Calculated properties

formula, symmetry, theory, largest longitudinal e [C/m²], largest longitudinal d [pC/N], largest shear d [pC/N], size of hydrostatic d [pC/N], largest longitudinal g [mV m/N], largest thickness coupling k2 [%]
Sr₂SnS₄, "Ama2, no. 40", r²SCAN+rVV10 and r²SCAN, 0.49, 15.4, 33.0, 1.4, 145, 3.9